AM05 run on Ta2Nb2AsP3 in Cm (remark: doubtful: it includes the strain energy of another functional's geometry) finished: energy of mixing from Nb4AsP3 and Ta4AsP3 in the Cm structure = 0.225 meV/atom